{"formula": "F at the Σ5 (001) twist GB in fcc Cu", "case": "Cu substitutional site, 0.6 Å off the boundary plane, 1 solute/0.64 nm²", "xc": "r2SCAN", "remark": "this method missed its lab check", "segregation energy from substitutional solution in bulk copper (negative when the solute is bound) [eV]": -0.75}